Simulation summary

Compound  Symmetry  System  Theory  Remark  Mean electron effective mass [m_e]  observed
orthorhombic Al1 B2 N3  Cmc2<sub>1</sub>, #36  ε<sub>biax</sub> = -0.8% in the (010) plane  r2SCAN  -  0.83  -
orthorhombic Ge1 Si7  Pmm2, #25  +3% [100]/[010] shear strain  LDA  doubtful: the gap is so narrow that the bands may be inverted  0.26  -
high quartz (silicon dioxide)  -  ε<sub>biax</sub> = -1% in the (0001) plane  PBEsol  -  0.52  SiO2 (amorphous): electron mass = 0.5 m_e (film, tunnelling effective mass, thermally grown thin oxide, Fowler-Nordheim tunnelling)
rhombohedral Cd1 S1 Se1 Zn1  R3m, #160  -  WC  -  0.10  -
ZrSiC2  P3m1  -  WC  doubtful  0.71  -
monoclinic copper diphosphide (CuP<sub>2</sub>)  P2<sub>1</sub>/c, #14  +1.5% [010]/[001] shear strain  PBE  doubtful  0.39  -
Pb3HfTi2O9  Cmm2  -  PBEsol  doubtful  0.92  -
Al4PSb3  Amm2  -  PBE  -  0.13  -
orthorhombic tantalum niobium nitride (TaNbN<sub>2</sub>)  Imm2, #44  -  LDA  -  0.46  -
monoclinic C2 Si1 Ti1  Pm, #6  -  PBE  doubtful  0.83  -
PbZn5S3Se3  P3m1  -  r2SCAN+D3(BJ)  -  0.89  -
Li2TaSbO6  R3  -  SCAN  -  0.66  -
trigonal As2 Ga3 P1  P3m1, #156  -  PBEsol  -  0.13  -
cubic strontium tin oxide  Pm-3m, #221  -  r2SCAN  -  0.21  -
tetragonal lutetium lead niobium oxide (LuPb<sub>2</sub>NbO<sub>6</sub>)  P4/mmm, #123  -  PBEsol  doubtful  0.46  -
trigonal Ge1 O8 Pb2 Si1  P3, #143  -  PBEsol  -  0.52  -
2H-SiC  P63mc  -1.5% uniaxial strain along [0001], other dimensions held  PBEsol  -  0.35  unstrained SiC (α, P63mc): electron mass = 0.6 m_e (averaged effective mass)
orthorhombic Ba2 Br1 Cl5 Cs2  Cmmm, #65  -  AM05  -  0.46  -
θ-aluminium oxide  C2/m, #12  ε<sub>biax</sub> = +1% in the (001) plane  revPBE+D3(BJ)  -  0.38  -
orthorhombic tungstic oxide (WO<sub>3</sub>)  Cmcm, #63  uniaxial strain ∥ [100]: -3%, transverse dimensions constant  r2SCAN  -  0.34  unstrained WO3 (P21/c): electron mass = 0.9 m_e (298 K, approximate value)
orthorhombic Al4 As1 P2 Sb1  Pmm2, #25  -  r2SCAN  -  0.28  -
monoclinic hafnium(IV) chloride (HfCl<sub>4</sub>)  P2/c, #13  -  GLLB-SC  -  2.61  -
B4AlNP4  R3m  -  r2SCAN  -  0.36  -
cubic perovskite YAlO3  Pm-3m  -  r2SCAN  -  0.47  -